Computed values

[DFT-HSE06] monoclinic CdPd2 (space group #12): K_0 = 130 GPa
[HSE12s] rhombohedral MgMnRu2 (space group #166): net spin moment = 0.7 μB per atom
[PET-OMat-S (machine-learned potential)] orthorhombic KCO2H (space group #63), (100) plane strained biaxially by +1%: ΔE vs. the undeformed cell = 0.313 meV per atom, average in-plane normal stress (+ tensile, − compressive) = 0.326 GPa
[DFT (LDA)] tetragonal Ge2Nb3 (space group #127): electronic density of states near the Fermi level (within about 0.2 eV) = 0.632 states/eV per atom